DFT results

| crystal | space group | theory | min. optical phonon freq. at Γ (imag. as negative) [cm⁻¹] |
|---|---|---|---|
| La2Cr2CSi2 | I4/mmm | PET-OMat-S (machine-learned potential) | 110.4 |